Calculated properties

Within LDA, GeZrO4 (space group Cmmm) is found to have an E_form of -2.85 eV atom⁻¹.
TiNb2TaSi4 (space group Pmm2) was studied in PBE, where its E_form equals -0.37 eV atom⁻¹.